DFT results

Compound	Symmetry	System	Functional	Remark	Result	experiment
tetragonal GaNbPt6	P4/mmm	-	MACE-MPA-0 (machine-learned potential)	-	formation energy -0.58 eV per atom	-
trigonal B2C8HgN8	P-3m1	(0001) in-plane biaxial strain of +3%, no out-of-plane cell relaxation	r2SCAN+D3(BJ)	without LO-TO splitting	highest Γ-point phonon frequency 2327 cm^-1	-
1T-platinum disulfide	-	-	mTASK	-	theoretical band gap 1.15 eV	band gap 0.95 eV (layer-type structure)
hexagonal Ti4Zn3	P6/mmm	-	r2SCAN+D3(BJ)	-	theoretical band gap 0.00 eV	-
MgZn2Cl6	C2/m	-	HSE06+D3(BJ)	-	theoretical band gap 5.95 eV	-
InAl3Sb3As	R3m	-	DFT-PBEsol	-	K_0 53 GPa	-
rhombohedral Hg2Mn3S2Te3	R3m	-	DFT-PBEsol	not the ground state	magnetization M 1.46 μ_B/atom	-
orthorhombic BiCdInMg	Pmmm	[001] axis strained uniaxially by -2.4%	hybrid DFT (HSE06)	-	wavenumber of the lowest-lying optical phonon at the Brillouin zone centre (negative if imaginary) 12.45 cm^-1	-